Calculated properties

SrAg2PbGe (space group Imm2) by r²SCAN+SOC => mean density of states in a window of roughly ±0.2 eV centred on EF 0.299 states/eV per atom
Ca2Sr2SiGeO8 (space group C2) by GGA-PBEsol (remark: doubtful) => orientationally averaged effective hole mass (harmonic average) 1.883 m₀
WV2HfN4 (space group Pmm2) by SevenNet-0 (machine-learned potential) (remark: doubtful: it relaxed to a cell whose proportions differ from the given one's by over 8%) => E_f -0.99 eV per atom
Ga6SbAs5 (space group Cm) by AM05 (remark: doubtful: it includes the strain energy of another functional's geometry) => E_f -0.17 eV per atom